Compound; System; Method; Remark; Result
amorphous indium gallium oxide with an atomic In:Ga ratio of 3:1; In atom (bonded to 5 O at 2.03 to 2.31 Å), non-defective cell, melt-quench realization 4; LAK on r²SCAN geometries; "such values missed their lab check, which had only other elements; a learned potential made the glass"; C_Q (e²qQ/h) of ¹¹⁵In 269 MHz
amorphous InGaZnO4; "In atom (bonded to 5 O; 3.24 Å from the defect) at interstitial H (charge -1; as H on metal; nearest metals Ga at 1.8 Å, In at 2.0 Å, Zn at 2.3 Å, Ga at 2.9 Å and In at 3.2 Å)"; LAK on r²SCAN geometries; "such values missed their lab check, which had only other elements; a learned potential made the glass; usually not the lowest form at this charge; includes a lasting rearrangement of the glass"; C_Q (e²qQ/h) of ¹¹⁵In 198 MHz
amorphous In-Ga-Zn oxide (In:Ga:Zn = 5:1:6); "In atom (bonded to 6 O; to 5 O without the defect; 2.56 Å from the defect) at interstitial H (charge -1; as a hydroxyl; nearest metals Zn at 2.4 Å, Zn at 2.5 Å, In at 2.6 Å, In at 2.6 Å and In at 3.1 Å)"; HSE06 on r²SCAN geometries; "such values missed their lab check, which had only other elements; a learned potential made the glass; it may ionize in a larger cell; metals trap two of the electrons, and in HSE06 such forms are almost never as stable as charge +1; includes a lasting rearrangement of the glass"; C_Q (e²qQ/h) of ¹¹⁵In 110 MHz
amorphous indium zinc oxide with an atomic In:Zn ratio of 1:1; "In atom (neighbours O at 2.04, 2.09, 2.31 and 2.37 Å; H at 1.70 Å; nearest metal Zn at 3.14 Å; 1.7 Å from the defect) at an O vacancy holding one H (charge -1; as H on metal; the missing O was bonded to 4 In; nearest metals In at 1.9 Å, In at 2.1 Å, In at 2.3 Å, In at 2.6 Å and Zn at 3.1 Å)"; HSE06 on r²SCAN geometries; "such values missed their lab check, which had only other elements; a learned potential made the glass; it may ionize in a larger cell; metals trap two of the electrons, and in HSE06 such forms are almost never as stable as charge +1"; "C_Q (e²qQ/h) of ¹¹⁵In -518 MHz; η (EFG) 0.32"
non-crystalline In–Ga–Zn oxide with [In]:[Ga]:[Zn] = 4:1:1; "In atom (bonded to 6 O; 3.75 Å from the defect) at an O vacancy holding one H (charge -1; as H on metal; the missing O was bonded to 3 In and 1 Zn; nearest metals Zn at 1.6 Å, In at 2.1 Å, In at 2.2 Å, In at 3.6 Å and In at 3.7 Å)"; HSE06 on r²SCAN geometries; "such values missed their lab check, which had only other elements; a learned potential made the glass; it may ionize in a larger cell; metals trap two of the electrons, and in HSE06 such forms are almost never as stable as charge +1; includes a lasting rearrangement of the glass"; C_Q (e²qQ/h) of ¹¹⁵In 192 MHz
non-crystalline In–Ga–Zn oxide with [In]:[Ga]:[Zn] = 1:1:2; "In atom (bonded to 5 O; 2.64 Å from the defect) at interstitial H (charge -1; as a hydroxyl; nearest metals In at 2.5 Å, In at 2.6 Å, In at 2.8 Å, Zn at 2.8 Å and Ga at 3.0 Å)"; r²SCAN; "such values missed their lab check, which had only other elements; a learned potential made the glass; metals trap two of the electrons, and in HSE06 such forms are almost never as stable as charge +1; includes a lasting rearrangement of the glass"; "C_Q (e²qQ/h) of ¹¹⁵In -126 MHz; η (EFG) 0.61"
amorphous In-Zn oxide (In:Zn = 1:3); In atom (bonded to 5 O at 2.08 to 2.21 Å), defect-free, quenched sample 3; HSE06 on r²SCAN geometries; "such values missed their lab check, which had only other elements; a learned potential made the glass; the sign means little, as η is near 1"; C_Q (e²qQ/h) of ¹¹⁵In 161 MHz
non-crystalline In–Ga–Zn oxide with [In]:[Ga]:[Zn] = 3:1:1; In atom (bonded to 5 O at 2.09 to 2.18 Å), non-defective cell, melt-quench realization 3; r²SCAN with semicore states; "such values missed their lab check, which had only other elements; a learned potential made the glass"; C_Q (e²qQ/h) of ¹¹⁵In 154 MHz
non-crystalline In–Ga–Zn oxide with [In]:[Ga]:[Zn] = 1:2:1; "In atom (bonded to 5 O; to 6 O without the defect; 2.79 Å from the defect) at interstitial H (charge -1; as a hydroxyl; nearest metals Ga at 2.3 Å, In at 2.5 Å, Ga at 2.6 Å, In at 2.8 Å and Ga at 2.9 Å)"; HSE06 on r²SCAN geometries; "such values missed their lab check, which had only other elements; a learned potential made the glass; it may ionize in a larger cell; metals trap two of the electrons, and in HSE06 such forms are almost never as stable as charge +1; includes a lasting rearrangement of the glass"; C_Q (e²qQ/h) of ¹¹⁵In 226 MHz
amorphous In-Ga-Zn oxide (In:Ga:Zn = 2:1:1); "In atom (bonded to 5 O; to 6 O without the defect; 2.20 Å from the defect) at an O vacancy (charge 0; the missing O was bonded to 2 In and 2 Zn; nearest metals Zn at 1.6 Å, In at 1.9 Å, In at 2.2 Å, Zn at 2.4 Å and In at 3.5 Å)"; r²SCAN; "such values missed their lab check, which had only other elements; a learned potential made the glass"; "C_Q (e²qQ/h) of ¹¹⁵In -126 MHz; η (EFG) 0.55"
non-crystalline In–Ga–Zn oxide with [In]:[Ga]:[Zn] = 5:1:3; In atom (bonded to 5 O at 2.05 to 2.46 Å), non-defective cell, melt-quench realization 3; r²SCAN with semicore states; "such values missed their lab check, which had only other elements; a learned potential made the glass"; C_Q (e²qQ/h) of ¹¹⁵In 243 MHz
non-crystalline In–Ga–Zn oxide with [In]:[Ga]:[Zn] = 2:1:3; "In atom (bonded to 5 O; 3.25 Å from the defect) at interstitial H (charge +1; as a hydroxyl; nearest metals In at 2.3 Å, Zn at 2.5 Å, In at 2.6 Å, Zn at 3.0 Å and In at 3.1 Å)"; LAK on r²SCAN geometries; "such values missed their lab check, which had only other elements; a learned potential made the glass"; C_Q (e²qQ/h) of ¹¹⁵In -163 MHz
non-crystalline In–Ga–Zn oxide with [In]:[Ga]:[Zn] = 1:1:4; In atom (bonded to 6 O at 2.06 to 2.55 Å), non-defective cell, melt-quench realization 3; r²SCAN with semicore states; "such values missed their lab check, which had only other elements; a learned potential made the glass; the sign means little, as η is near 1"; C_Q (e²qQ/h) of ¹¹⁵In 248 MHz
non-crystalline In–Ga–Zn oxide with [In]:[Ga]:[Zn] = 2:2:1; In atom (bonded to 5 O at 2.07 to 2.28 Å), non-defective cell, melt-quench realization 6; r²SCAN with semicore states; "such values missed their lab check, which had only other elements; a learned potential made the glass"; C_Q (e²qQ/h) of ¹¹⁵In -217 MHz
non-crystalline In–Ga–Zn oxide with [In]:[Ga]:[Zn] = 4:2:3; "In atom (with a share of the trapped electrons; neighbours O at 2.12, 2.16, 2.18 and 2.20 Å; nearest metal In at 3.09 Å; 2.07 Å from the defect) at an O vacancy (charge 0; the missing O was bonded to 3 In and 1 Zn; nearest metals In at 1.7 Å, In at 2.1 Å, Zn at 2.4 Å, In at 2.7 Å and Zn at 3.1 Å)"; r²SCAN; "such values missed their lab check, which had only other elements; a learned potential made the glass; it may ionize in a larger cell"; "C_Q (e²qQ/h) of ¹¹⁵In 253 MHz; η (EFG) 0.70"
amorphous In-Ga oxide (In:Ga = 1:1); "In atom (bonded to 5 O; to 6 O without the defect; 2.33 Å from the defect) at an O vacancy (charge 0; the missing O was bonded to 1 In and 2 Ga; nearest metals Ga at 1.5 Å, Ga at 1.6 Å, In at 2.3 Å, In at 3.5 Å and Ga at 3.6 Å)"; r²SCAN; "such values missed their lab check, which had only other elements; a learned potential made the glass; includes a lasting rearrangement of the glass"; "C_Q (e²qQ/h) of ¹¹⁵In 317 MHz; η (EFG) 0.40"
amorphous In-Ga-Zn oxide (In:Ga:Zn = 10:1:1); "In atom (bonded to 5 O; to 4 O without the defect; 3.20 Å from the defect) at an O vacancy (charge +2; the missing O was bonded to 3 In; nearest metals In at 2.3 Å, In at 2.5 Å, In at 3.0 Å, In at 3.2 Å and In at 3.5 Å)"; LAK on r²SCAN geometries; "such values missed their lab check, which had only other elements; a learned potential made the glass"; C_Q (e²qQ/h) of ¹¹⁵In 242 MHz
In2O3 in the amorphous phase; "In atom (neighbours O at 2.09, 2.15, 2.21, 2.30 and 2.49 Å; H at 1.75 Å; nearest metal In at 3.12 Å; 1.75 Å from the defect) at interstitial H (charge -1; as H on metal; nearest metals In at 1.8 Å, In at 2.3 Å, In at 2.5 Å, In at 2.5 Å and In at 3.2 Å)"; LAK on r²SCAN geometries; "such values missed their lab check, which had only other elements; a learned potential made the glass; usually not the lowest form at this charge"; "C_Q (e²qQ/h) of ¹¹⁵In -342 MHz; η (EFG) 0.32"
non-crystalline In–Ga–Zn oxide with [In]:[Ga]:[Zn] = 3:1:2; "In atom (bonded to 6 O; 3.53 Å from the defect) at interstitial H (charge -1; as H on metal; nearest metals Zn at 1.7 Å, In at 1.9 Å, In at 2.8 Å, Zn at 3.0 Å and Zn at 3.2 Å)"; r²SCAN; "such values missed their lab check, which had only other elements; a learned potential made the glass; usually not the lowest form at this charge; includes a lasting rearrangement of the glass"; "C_Q (e²qQ/h) of ¹¹⁵In 85 MHz; η (EFG) 0.67"